Calculated properties

SiMe3(NMe2) adsorbed on amorphous SiO2 with 4.1 OH per nm², coverage 0.69 per nm², intact by r²SCAN+rVV10 (remark: one small patch, and a learned potential made the glass; the surface is metastable, as it has a lower form) → surface distortion energy 0.34 eV, distortion energy of the adsorbate, E<sub>dist</sub>,ads 0.09 eV, adsorbate-surface interaction energy relative to the deformed fragments -1.51 eV, change in nonlocal dispersion energy on adsorption -0.40 eV